Fe3V(PO4)6 in R3
functional: DFT-HSE06
calculated band gap: 0.0 eV

Cu2In2Te3S in #5
functional: DFT-HSE06
calculated band gap: 1.0 eV

Mg2In2Te5 in P-3m1
functional: DFT-HSE06
calculated band gap: 1.1 eV

Rb3Nb(O2)4 in #121
functional: DFT-r2SCAN
calculated band gap: 3.3 eV

Cs4(O2)6Cl in #204
functional: DFT-r2SCAN
calculated band gap: 0.6 eV

K2(H6TeO6)(SeO4) in C2/c
functional: DFT-HSE06
calculated band gap: 5.7 eV

Mg-Ti-Ni-Pt compound MgTiNiPt in #216
functional: DFT-r2SCAN
calculated band gap: 0.0 eV

NaTlSnF6 in P312
functional: DFT-HSE06
calculated band gap: 5.5 eV

Co-Ni-Pt compound Co2NiPt9 in #123
functional: DFT-HSE06
calculated band gap: 0.0 eV

thallium yttrium neptunium oxide (Tl2YNpO6) in #225
functional: DFT-HSE06
calculated band gap: 1.7 eV

K4BrCl3 in Cmmm
functional: r2SCAN+rVV10
calculated band gap: 5.4 eV

Cr-Ga-Al compound Cr4GaAl in #123
functional: DFT-HSE06
calculated band gap: 0.0 eV